1. Cs2KVBr6 in Fm-3m, no. 225: DFT (r2SCAN) heat of formation -1.81 eV/atom
2. Ba2Ca2ZnCu in Amm2, no. 38: PET-OMat-S (machine-learned potential) heat of formation -0.12 eV/atom